DFT results

Ge (space group Fd3̄m), under a constant hydrostatic pressure of 4 GPa, in shear on (111) along [11-2], other stresses relaxed, stress and strain counted from the hydrostatic state; r2SCAN; enthalpy change on shearing to 21% strain at constant pressure 109.3 meV/atom; enthalpy change on shearing to 24.5% strain at constant pressure 138.5 meV/atom; enthalpy change on shearing to 28% strain at constant pressure 168.0 meV/atom; enthalpy change on shearing to 31.5% strain at constant pressure 196.9 meV/atom; enthalpy change on shearing to 35% strain at constant pressure 225.6 meV/atom
GaAs (space group F-43m), under a constant hydrostatic pressure of 8 GPa, in tension along [100], other stresses relaxed, stress and strain counted from the hydrostatic state; r2SCAN (remark: past the first instability in r2SCAN); enthalpy per atom at 27.5% tensile strain relative to zero strain 466.1 meV/atom; enthalpy per atom at 28.7% tensile strain relative to zero strain 501.0 meV/atom; enthalpy per atom at 30% tensile strain relative to zero strain 538.3 meV/atom; enthalpy per atom at 32.5% tensile strain relative to zero strain 606.5 meV/atom